First-principles data

Formula, Space group, Case, Method, Result
Hf4CN3, Cmmm, +1.5% uniaxial strain along [010], DFT (PBEsol), longest distance from N to its first shell of neighbours 2.322 Å; mean transverse strain -0.238 %
TaNbCN, Pmm2, +2.4% (010) biaxial strain, DFT (PBEsol), longest distance from N to its first shell of neighbours 2.321 Å; strain normal to the (010) plane -1.290 %
ScInAl4N6, Cm, +3% biaxial strain in the (001) plane, DFT (PBE), longest distance from N to its first shell of neighbours 2.247 Å; strain normal to the (001) plane -2.543 %
ordered Sc0.625In0.375N, Pmm2, -, DFT (PBE), longest distance from N to its first shell of neighbours 2.353 Å
ZrTiN, Cmmm, -1% uniaxial strain along [010], DFT (PBE), longest distance from N to its first shell of neighbours 2.240 Å; mean transverse strain 0.240 %
HfZr3CN3, Amm2, -, DFT (PBEsol), longest distance from N to its first shell of neighbours 2.327 Å
Ge2SiN4, P21/m, +2% (001) biaxial strain, DFT (LDA), longest distance from N to its first shell of neighbours 1.858 Å; strain normal to the (001) plane -1.574 %
GaAlNP, Pmm2, -0.5% uniaxial deformation along [100], DFT (PBE), longest distance from N to its first shell of neighbours 2.094 Å; mean transverse strain 0.137 %
Ge3Si3N8, Pm, -0.5% biaxial strain in the (100) plane, DFT (PBEsol), longest distance from N to its first shell of neighbours 1.853 Å; strain normal to the (100) plane 0.418 %
orthorhombic magnesium silicon nitride, Pna21, -, DFT (LDA), longest distance from N to its first shell of neighbours 1.753 Å
Y3Sc4GaN8, Pmmm, +2% uniaxial deformation along [100], DFT (PBEsol), longest distance from N to its first shell of neighbours 2.385 Å; mean transverse strain -0.415 %
Zr7C3N4, C2/m, -1.6% (001) biaxial strain, DFT (PBE), longest distance from N to its first shell of neighbours 2.341 Å; strain normal to the (001) plane 0.975 %